Calculated properties

At the r2SCAN+rVV10 level, Cs5SiP3 (Pnma) shows a ⟨V_Bader⟩(Cs) of 36.8 Å³, a ⟨V_Bader⟩(Si) of 13.1 Å³ and a ⟨V_Bader⟩(P) of 41.6 Å³.

At the r2SCAN level, Nb4PtTa (P2_1/m, No. 11) shows a ⟨V_Bader⟩(Ta) of 17.5 Å³, a ⟨V_Bader⟩(Nb) of 16.3 Å³ and a ⟨V_Bader⟩(Pt) of 21.5 Å³.